{"formula": "orthorhombic ZnPtO2", "sg": "Pmmm", "xc": "r2SCAN", "V/N [Å³ per atom]": 12.5}